First-principles data

- bismuth indium telluride (BiIn2Te3) (Immm, orthorhombic): r²SCAN+rVV10 ħω_p (intraband, unscreened) 4.32 eV, lowest bare plasma energy over all polarisations 3.99 eV, lowest-energy plasmon 14.48 eV, negative of the ratio of the real to the imaginary part of the permittivity at 633 nm 0.16, percentage of solar radiation absorbed by an opaque slab 36 %, visible light transmittance of a 10 nm film 18 %
- Ti2TlC (P63/mmc): DFT-r2SCAN carbon 2p band centre (filled states only, Fermi level at zero) -3.53 eV
- Cs4AgAu3 (Pmm2): DFT-r2SCAN CIE L* 61, CIELAB red-green coordinate a* 0.00, CIE 1976 b* coordinate -1, CIELAB chroma 1
- strontium gallium silicide (SrGaSi) (Pmmm, orthorhombic): DFT-r2SCAN Im ε_inter at ħω = 3 eV 12, Im ε_inter at ħω = 5 eV 7.5
- calcium manganese tin oxide (CaMn2SnO6) (R3, rhombohedral): r²SCAN+U shear modulus μ 67.0 GPa, Young's modulus (Y) 175 GPa, negative ratio of transverse to axial strain 0.30, D_calc 5.21 g/cm3, bulk modulus of elasticity 142 GPa, A^U 0.36
- C6H6N4O3Pb (P21/c, monoclinic): r²SCAN+rVV10 electron effective mass me* along the b direction 3.8 m₀, electron effective mass along a direction 5° from [001] 7.0 m₀, electron effective mass at 5° from the normal to the bc plane 33 m₀
- K4BiPu3S8 (R-3m): r²SCAN+rVV10 effective mass of electrons 14.00 m₀
- gold indium selenide (AuInSe2) (P42/m, tetragonal): r²SCAN+rVV10 elastic constant C16 0.3 GPa
- V2FeAl (I4/mmm): DFT-r2SCAN ħω_p (intraband, unscreened) 2.68 eV, lowest bare plasma energy over all polarisations 2.02 eV, lowest-energy plasmon 18.66 eV, percentage of solar radiation absorbed by an opaque slab 42 %, visible light transmittance of a 10 nm film 19 %, hyperbolic window width 0.00 eV
- CuZn6Ga2 intermetallic (Immm, orthorhombic): DFT-r2SCAN Im ε_inter at ħω = 3 eV 12, Im ε_inter at ħω = 5 eV 3.5
- Hg2SnSiAs4 (I-4): r²SCAN+rVV10 elastic constant C11 90.4 GPa, elastic constant C12 49.4 GPa, elastic constant C13 52.1 GPa, elastic constant C33 83.9 GPa, elastic constant C44 39.4 GPa, elastic constant C66 37.9 GPa
- K3NaAu2As2 (Pm): r²SCAN+rVV10 shifted to the HSE06 gap calculated offset of the absorption onset above the band gap 0.42 eV, absorption threshold for vertical transitions at α = 10 μm⁻¹ 2.06 eV, ideal PCE at 0.5 μm absorber thickness (direct transitions only) 22.1 %
- monoclinic K2TeBr6 (P21/c): r²SCAN shifted to the HSE06 gap with spin–orbit coupling calculated offset of the absorption onset above the band gap 0.18 eV, absorption threshold for vertical transitions at α = 10 μm⁻¹ 2.94 eV, absorption coefficient at 589 nm from direct transitions 0.00 per μm, ideal PCE at 0.5 μm absorber thickness (direct transitions only) 7.2 %
- FeRh3Zn2 (P4/mmm): DFT-r2SCAN atomic volume 13.3 Å^3/atom
- C14H13AgF6N5P (P-1, triclinic): r²SCAN+rVV10 shear modulus μ 4.7 GPa, Young's modulus (Y) 12.9 GPa, negative ratio of transverse to axial strain 0.38, D_calc 2.05 g/cm3, bulk modulus of elasticity 15.4 GPa, A^U 9.0
- rubidium lead bromide (Rb4PbBr6) (R-3c, rhombohedral): r²SCAN+rVV10 shortest Pb–Br distance 3.01 Å, shortest Rb–Br distance 3.39 Å
- NiPd4Au intermetallic (Pmmm, orthorhombic): DFT-r2SCAN magnetization 0.26 T, spin polarisation at the Fermi level -64 %
- potassium manganese protactinium oxide (KMnPaO5) (C2/c, monoclinic): DFT-HSE06 calculated band-gap energy 2.11 eV
- Er3Rh3Ga8 intermetallic (Immm, orthorhombic): DFT-r2SCAN position of the reflectivity dip 480 nm, dip reflectivity R_dip 48 %
- yttrium nickel rhodium germanide (YNiRhGe2) (P4/nmm, tetragonal): DFT-r2SCAN reflectivity at 450 nm 47 %, reflectivity at 550 nm 49 %, reflectivity at 633 nm 50 %, reflectivity at 650 nm 53 %
- Y2Au3Al4Sn intermetallic (P-4m2, tetragonal): DFT-r2SCAN formation enthalpy -0.68 eV/atom
- magnesium manganese fluoride (MgMnF4) (P21/c, monoclinic): DFT-HSE06 calculated band-gap energy 5.56 eV
- potassium lithium iodide (KLi2I3) (P-4m2, tetragonal): r²SCAN+rVV10 effective mass of electrons 0.35 m₀
- FeCuZn4 intermetallic (Cmmm, orthorhombic): DFT-r2SCAN Bader volume averaged over Fe sites 12.3 Å3, Bader volume averaged over Cu sites 12.8 Å3, Bader volume averaged over Zn sites 13.3 Å3